Calculated properties

[PBE0-D3(BJ) on r2SCAN+rVV10 geometries] amorphous phase of SiO2, one NH3 molecule (remark: not checked against measurements; a learned potential made the glass; in some cells a lower path may be missing): activation energy for permeation, from the gas phase to the top of the easiest path through the glass (median of 5 cells) = 0.18 eV, 5-cell median of the bottleneck energy on the easiest diffusion path through the glass, relative to the most stable site = 0.81 eV
[r2SCAN ΔSCF] 4H-SiC (P63mc), P on Si's site next to interstitial C, 4H polytype, charge -1, on the Si site with 4 C at 1.89 to 1.90 Å, atom: C with 1 C at 1.46 Å, 1 P at 1.62 Å and 2 Si at 1.93 to 2.08 Å, part of the defect (remark: such values missed their lab check): C 1s binding energy minus its site-averaged value in the defect-free lattice = -1.53 eV, C 1s BE shift due to initial-state effects, relative to the pristine bulk value averaged over C sites = -1.35 eV, final-state contribution to the C 1s core-level shift relative to the average over C sites in the perfect crystal = -0.18 eV
[PBEsol on rescaled r2SCAN geometries] cubic W (Im-3m), nitrogen interstitial, N2 partial pressure of 1 bar, provided no compound precipitates (remark: the same calculation in r2SCAN missed its lab check on heats of solution): log10 of the nitrogen solubility (atoms per host atom) at 100 °C = -19.6, log10 of the nitrogen solubility (atoms per host atom) at 400 °C = -12.6, log10 of the nitrogen solubility (atoms per host atom) at 800 °C = -9.3
[r2SCAN on r2SCAN+rVV10 geometries] freestanding (001)-oriented tetragonal ZrO2 (P42/nmc) thin film with a thickness of 4 cation layers, hkl in the 3.6 × 3.6 × 5.2 Å cell setting, O → 2 F substitution at a coverage of 2 per 26 Å² on each surface (remark: not checked against measurements): bulk energy of the parent phase with respect to monoclinic P21/c bulk = 79.8 meV per cation
[B2GP-PLYP-D3(BJ)//ωB97X-D3(BJ)] the gas-phase dissociative ionization e⁻ + In(dmae) → In⁺ + dmae + 2 e⁻, dmae: 2-dimethylaminoethoxo (remark: not checked against measurements): 0 K thermochemical threshold energy = 9.75 eV
[DLPNO-CCSD(T)/CBS//B3LYP-D4 plus ωB97M-V/SMD solvation] the aqueous oxidation of the Ge-Si bond of Ge(SiH3)(OH)2-SiH3 (a cluster model of SiGe) by H2O2, 3 further explicit waters, etchant at 1 mol/L, a second alternative to the lowest path found, multistep oxidation (remark: this method missed its lab check; ωB97M-V's barriers for Ge and SiGe are far above those from measured etch rates): Gibbs energy of activation at 25 °C taken as the largest increase from the reactants or any preceding minimum = 98.0 kJ/mol
[DFT-r2SCAN] B-doped 3C-SiC (F-43m) with 6.25% of the C sites substituted (3.0×10²¹ cm⁻³), neutral dopants in a periodic supercell, undoped r2SCAN lattice parameters, without SOC (remark: the same calculation in HSE06 missed its lab check): computed change in Eg on adding as many holes to the undoped host in jellium = 0.077 eV, hole optical effective mass (undoped host, same hole concentration, jellium background) = 0.740 m_0, unscreened plasma frequency ħω_p (undoped host, same hole density, compensating jellium) = 2.37 eV
[HSE06 (relaxed in HSE06)] V_OH defect (one H inside an O vacancy) in a-In-Ga-Zn-O with In:Ga:Zn = 1:2:1, EF = EC, with ½O2 and ½H2 as reference states (remark: a learned potential made the glass; not checked against measurements; some of its traps are shallow in r2SCAN, and may ionise in a larger cell): standard deviation of the defect formation energy across sites (q = -1) = 0.52 eV
[optB88-vdW//r2SCAN+rVV10] bare (111) face of copper, reaction Hf(NEtMe)4 → Hf(NEtMe)3* + NEtMe* (Hf(NEtMe)4 = tetrakis(ethylmethylamido)hafnium), A = 1.48 nm² per cell (remark: not checked against measurements): reaction energy with the products still adsorbed and the surface annealed, referenced to the separated reactants = -1.73 eV
[a collision-limit estimate on ωB97M-V//PBE0-D3(BJ)] gas-phase reaction GaEt3(NCMe) → GaEt3 + MeCN, NCMe: acetonitrile (remark: not checked against measurements): log10 of an upper bound on the high-pressure rate constant in s⁻¹ at 200 °C = 12.1, log10 of an upper bound on the high-pressure rate constant in s⁻¹ at 300 °C = 13.0
[ωB97X-D3(BJ)] gaseous SnMe(NH2), name: amido(methyl)tin: distance between Sn and C = 2.180 Å, distance between Sn and N = 2.010 Å, bond angle ∠(C–Sn–N) = 93 deg
[DFT-r2SCAN] an O vacancy near the interface of amorphous HfO2 on amorphous In2O3, 5.5 Å into the amorphous HfO2 from interface 2, total charge +1, reaction: H in the O vacancy → the vacancy + H on a nearby anion (remark: one path at one site in one model; may include a change elsewhere in the stack; only H's modes are counted; not checked against measurements): ΔZPE of the forward barrier for H = -0.068 eV, zero-point vibrational energy (ZPVE) correction to the forward barrier height, deuterium case = -0.048 eV, zero-point energy correction to the reverse barrier for hydrogen = -0.201 eV, zero-point energy correction to the reverse barrier for deuterium = -0.142 eV, ZPE correction to ΔE_rxn with ordinary hydrogen (protium) = 0.133 eV, change in reaction energy due to zero-point energy, deuterated = 0.094 eV
[RPBE//rev-vdW-DF2] CH3CH2CHC* → CH3CHCHC* + H* on Ni(111): transition-state energy relative to the adsorbed reactant = 1.05 eV
[RPBE] N_i at the NiAl(110)/Ru(0001) CSL interface, 0.93 nm² of interface per solute atom, supercell with 8:15 surface cells, rotation angle 30°, in-plane strains in Ru of -0.2% and -2.2% (remark: the same calculation in r2SCAN missed its lab check; an idealized interface, with no sites tried inside the Ru; the conductor would break within itself first): Rice-Wang change in work of separation per solute atom, solute on the NiAl fracture surface (negative if embrittling) = -0.58 eV
[LAK on r2SCAN geometries] amorphous mixed oxide of indium, gallium and zinc in the atomic proportions 3:1:1, O atom (bonded to 2 In, 1 Ga and 1 Zn at 1.91 to 2.51 Å), pristine, quenched model 3 (remark: such values missed their lab check; a learned potential made the glass): oxygen-17 quadrupolar coupling C_Q = 1.82 MHz
[HSE06-D3(BJ)//r2SCAN+rVV10] amorphous Si3N4 with 4.3 NH2 and 4.3 NH per nm², reaction Ru(dmbd)(CO)3 → Ru(dmbd)(CO)2* + CO (Ru(dmbd)(CO)3 = tricarbonyl(2,3-dimethylbutadiene)ruthenium) at a full inhibitor layer of acetic acid (bound by AcOH + NH2* → C2H3O2* + NH3; 4.3 per nm²), less one molecule per cell,, 1.16 nm² cell (remark: not checked against measurements; an unconfirmed saddle; its edge-sharing tetrahedra may be unusually reactive; one patch of a glass that a learned potential made; the slab has a lower form): energy of the transition state with respect to the separated reactants = 1.37 eV, activation barrier from the adsorbed state = 2.20 eV, shift of the transition-state energy by the inhibitor, inhibited less uninhibited surface, each at its best site = 0.33 eV
[r2SCAN ΔSCF on r2SCAN+rVV10 geometries] amorphous HfO2 with 6.7 OH per nm², C atom (bonded to N and 2 C; one of 2 alike) of intact adsorbed benzotriazole, coverage 0.84 per nm² (remark: not checked against measurements; one small patch, and a learned potential made the glass): core-level C 1s binding-energy shift (relative to C bonded to N and 2 C in gaseous benzotriazole, 1.38, 1.40 and 1.41 Å from its heavy neighbours) = -0.53 eV, initial-state part of the C 1s shift (relative to C bonded to N and 2 C in gaseous benzotriazole, 1.38, 1.40 and 1.41 Å from its heavy neighbours) = 0.66 eV, final-state (screening) part of the C 1s shift (relative to C bonded to N and 2 C in gaseous benzotriazole, 1.38, 1.40 and 1.41 Å from its heavy neighbours) = -1.19 eV
[r2SCAN+rVV10] gaseous 1-dimethylamino-2-propanol (Hdmap), C atom (bonded to 3 H and N; one of 2 alike), isolated molecule: distance from C to its nearest bonded H neighbour = 1.09 Å, longest C–H bond length = 1.10 Å, bond distance R(C–N) = 1.45 Å
[DFT (LDA)] monoclinic Hf0.5Zr0.5O2 (P21/c) alloyed with Ti at 6.25% of the metal sites, coherent with the (111) plane of the polar phase at 0% biaxial strain, in its own most stable orientation, one SQS supercell (Hf15Zr15Ti2O64) (remark: not checked against measurements; the monoclinic phase is strongly distorted): mean static relative permittivity at constant strain = 24.8, strain-clamped static permittivity along the film normal, long axis at ~55° and twofold axis at ~55° to the normal, normal within its acute angle = 21.9, one third of the trace of the optical dielectric tensor = 5.24, lowest principal clamped static permittivity ε^S = 17.0, intermediate principal component of the static permittivity tensor (clamped) = 24.0, largest principal low-frequency dielectric constant, clamped (fixed strain) = 33.4
[transition-state theory on r2SCAN+rVV10] bare GaAs(110), reaction PH3(g) → PH2* + H* (dissociative adsorption; PH2 goes to the Ga atom and H to the As atom) at two bonded surface atoms (bare Ga and bare As), A = 1.35 nm² per surface cell (remark: this method missed its lab check on barriers): log10 of the number of barrier crossings per second per free site from the gas at 1 Torr, 400 °C = -1.8, log10 of the number of barrier crossings per second per free site from the gas at 1 Torr, 550 °C = -0.9, log10 of the number of barrier crossings per second per free site from the gas at 1 Torr, 700 °C = -0.3, lg(k/s⁻¹), adsorbed state → TS, at 400 °C = 2.8, lg(k/s⁻¹), adsorbed state → TS, at 550 °C = 4.5, lg(k/s⁻¹), adsorbed state → TS, at 700 °C = 5.8
[DFT-r2SCAN] dangling bond on an N atom bonded to three Ga, near SiO2/polar-GaN interfaces, 0.8 Å into the GaN from interface 2, the N face, (000-1), of GaN against SiO2, total charge +1, reaction: N-H + H on an anion → bare N + H2 (remark: one path at one site in one model; not checked against measurements): EIS relative to isolated DB⁰ + H2(g) + h⁺ at the GaN VBM = -4.15 eV
[r2SCAN ΔSCF on r2SCAN+rVV10 geometries] bare a-InGaZnO4, Ta atom (in C10H30N5Ta; bonded to 5 N, and to O of the surface) of reacted Ta(NMe2)5 (split into C8H24N4Ta (on Ga and O) and C2H6N (on Ga)), adsorbate coverage of 0.86 per nm² (remark: its lab check passed, but had no case like this; one small patch, and a learned potential made the glass; its calibration, in a metal, may not carry over; other products may be lower; less sure for a transition metal in a compound): Ta 4f7/2 core-level binding energy (CLBE, from the surface's pre-adsorption vacuum level, aligned to one measured peak) = 30.86 eV
[r2SCAN+rVV10//rev-vdW-DF2] CH2N(ads) → HCN(ads) + H(ads) on Si-terminated Mo5Si3(110) (remark: not checked against measurements): energy change of the surface reaction, each species adsorbed on its own = 0.41 eV
[DFT-PBEsol] polar Pca2₁ phase of HfO2 with 12.5 cat.% Sc and compensating vacancies on 3.12% of O sites, stress-free, single Hf28Sc4O62 special quasirandom structure, lowest-barrier path found without constraints for polarization reversal in 32 formula units (remark: not checked against measurements): activation barrier for ferroelectric switching = 34.0 meV per formula unit
[optB88-vdW//rev-vdW-DF2] the reaction OSiO* → SiO* + O* on Al/Rh-terminated RhAl(110) (remark: not checked against measurements): energy change of the surface reaction, each species adsorbed on its own = 0.46 eV
[HSE06 on r2SCAN geometries] amorphous mixed oxide of indium, gallium and zinc in the atomic proportions 5:1:6, O atom (bonded to 2 In and 1 Zn; to 1 In and 2 Zn without the defect; 2.61 Å from the defect) at interstitial H (charge -1; as H on metal; nearest metals Zn at 1.7 Å, Zn at 1.7 Å, Zn at 1.8 Å, In at 2.9 Å and Zn at 3.3 Å) (remark: such values missed their lab check; a learned potential made the glass; usually not the lowest form at this charge; includes a lasting rearrangement of the glass): oxygen-17 quadrupolar coupling C_Q = 3.54 MHz
[r2SCAN+rVV10] wurtzite AlN with Ca on 25% of the cation sites and Ti on 25% of the cation sites, stress-free, one quasi-random Al24Ca12Ti12N48 cell, single domain (remark: this method missed its lab check): piezoelectric coefficient d33 = 17.0 pm/V, piezoelectric coefficient d31 = -6.6 pm/V, piezoelectric coefficient d15 = -3.6 pm/V, piezoelectric strain coefficient d33,f of a laterally clamped film, along c = 9.24 pm/V
[r2SCAN+rVV10] polar Pca2₁ phase of Hf0.5Zr0.5O2 with 12.5 cat.% In and compensating vacancies on 3.12% of O sites, stress-free, one Hf14Zr14In4O62 SQS, monodomain, 1 = long axis, 3 = polarization direction with fluorite as the nonpolar reference (remark: not checked against measurements): elastic stiffness C44 = 69 GPa, elastic stiffness C55 = 56 GPa, elastic stiffness C66 = 93 GPa
[PBEsol ΔSCF on r2SCAN geometries] α-quartz GeO2 (P3121), F on O's site, charge +1, atom: O with 2 Ge at 1.72 to 1.78 Å, 2.8 Å from the defect (remark: such values missed their lab check): O 1s binding energy shift with respect to the pristine bulk = 1.09 eV
[HSE06//r2SCAN+rVV10] bare anatase TiO2(101) (remark: a thin slab's edges, which may be those of its other face): valence band edge position vs. vacuum = -8.46 eV, absolute CBM position (vacuum level at 0) = -4.55 eV
[LAK on r2SCAN geometries] Ga2O3 (amorphous), Ga atom (neighbours O at 1.85, 1.91 and 1.94 Å; H at 1.58 Å; nearest metal Ga at 2.69 Å; 1.58 Å from the defect) at interstitial H (charge -1; as H on metal; nearest metals Ga at 1.6 Å, Ga at 2.1 Å, Ga at 2.8 Å, Ga at 2.8 Å and Ga at 3.5 Å) (remark: such values missed their lab check; a learned potential made the glass; usually not the lowest form at this charge): C_Q (e²qQ/h) of ⁷¹Ga = -21.6 MHz, quadrupolar asymmetry parameter ηQ = 0.30
[HSE06 on r2SCAN geometries] amorphous gallium zinc oxide with an atomic Ga:Zn ratio of 1:2, Zn atom (neighbours O at 1.93, 1.93, 2.02 and 2.06 Å; nearest metal Ga at 2.85 Å; 5.6 Å from the defect) at an O vacancy (charge +1; the missing O was bonded to 1 Ga and 3 Zn; nearest metals Ga at 1.6 Å, Zn at 2.3 Å, Zn at 2.4 Å, Zn at 2.5 Å and Ga at 3.5 Å) (remark: not checked against measurements; a learned potential made the glass; the isotropic part lacks core polarization; this form is never the stable one in HSE06): Fermi contact term a_iso for ⁶⁷Zn = 7.6 MHz, smallest-magnitude principal value of the ⁶⁷Zn hyperfine tensor = 7.1 MHz, intermediate-magnitude principal value of the ⁶⁷Zn hyperfine tensor = 7.2 MHz, ⁶⁷Zn hyperfine coupling Azz (largest-magnitude principal value) = 8.4 MHz